First-principles data

RPBE//rev-vdW-DF2 gives the surface reaction SiH3Cl* → SiH2Cl* + H* on silicon-terminated Mo3Si(110) precovered with 3.7 PF3/nm² (in-plane cell area 1.35 nm²) (remark: not checked against measurements; the layer rearranges into a higher form than its reference, and a lower one may exist) a ΔE_rxn (species adsorbed separately) of -0.10 eV.

optB88-vdW//rev-vdW-DF2 predicts that cleavage of chlorine from surface-bound SiCl2CH3, with SiClCH3 and Cl both staying adsorbed, on Mo5Si3(110) terminated by silicon (remark: not checked against measurements) has a ΔE_rxn (species adsorbed separately) of -0.75 eV.

rev-vdW-DF2//r2SCAN+rVV10 gives the reaction GeH3* → GeH2* + H* (decomposition of an adsorbed fragment; the group's H moves to a surface Si atom that is two bonds from its site) at the two atoms of one dimer (Si-GeH3 and Si-H) on otherwise pristine Si(001)-2×1 surface except for one Ge atom located just underneath the site (A = 2.36 nm² per surface cell) (remark: not checked against measurements) a Δ_rE of 0.43 eV and a reaction energy to the product, at the best site found of -0.99 eV.

optB88-vdW//rev-vdW-DF2 gives the decomposition of the CoI adsorbate to Co and I adatoms on cobalt (0001) (remark: this method puts whole depositions too far uphill) a ΔE_rxn (species adsorbed separately) of -0.12 eV.